Simulation summary

clean (001) face of TiSi₂ in the C54 structure, Cl atom (bonded to P; one of 3 alike) of intact adsorbed PCl3, surface coverage 0.64 nm⁻²
functional: r²SCAN+rVV10
remark: the thin slab distorts; the surface is metastable, as it has a lower form; at best metastable, as a reacted form is lower
chlorine–phosphorus bond length: 2.08 Å
vertical distance above the highest heavy atom of the adsorbate-free surface: 3.4 Å

amorphous In-Ga-Zn-O (In:Ga:Zn = 5:1:3), O atom (bonded to 1 In, 1 Ga and 2 Zn; 3.21 Å from the defect) at an O vacancy (charge 0; the missing O was bonded to 2 In and 2 Zn; nearest metals Zn at 1.6 Å, Zn at 1.7 Å, In at 2.0 Å, In at 2.3 Å and Ga at 3.3 Å)
functional: LAK on r²SCAN geometries
remark: such values missed their lab check; a learned potential made the glass; the structure isn't a minimum in HSE06
oxygen-17 quadrupolar coupling C_Q: -2.73 MHz

sphalerite zinc monoselenide, In_Zn, charge state +1
functional: HSE
onsite force constant Φ_ii of the indium atom along any direction: 9.4 eV/Å²

m-hafnium(IV) oxide, La_Hf–Liᵢ center, charge 0, atom: O with 1 Li at 1.97 Å, 2 Hf at 2.00 to 2.09 Å, 1 La at 2.28 Å and 1 O at 2.56 Å, 2.0 Å from the defect
functional: PBEsol ΔSCF on r²SCAN geometries
remark: such values missed their lab check
O 1s binding energy shift with respect to the corresponding site in the pristine bulk: -0.05 eV
O 1s XPS chemical shift vs. the mean of all oxygen sites in the defect-free crystal: -0.28 eV